Simulation summary

substitutional N on the O site plus added H near the a-SiO2/a-InGaZnO4 heterointerface (interface model 2), 6.4 Å deep in a-InGaZnO4, measured from interface 1 by r2SCAN meta-GGA (remark: one site in one model; one charge is only metastable; the glass itself may hold the carrier; the defect moves or rebonds away from this site; includes a wider rearrangement of the stack; an unsure charge correction; its depth differs with its charge; the same calculation in HSE06 missed its lab check) => transition level above valence band of amorphous InGaZnO4 (+5/+4) 1.58 eV
an O vacancy with added N near the interface of amorphous Al2O3 on amorphous InGaZnO4, 1.6 Å into the amorphous InGaZnO4 from interface 2 by HISS (remark: one site in one model; includes a wider rearrangement of the stack; an unsure charge correction; the same calculation in HSE06 missed its lab check) => transition level above valence band of amorphous InGaZnO4 (+5/+4) 2.18 eV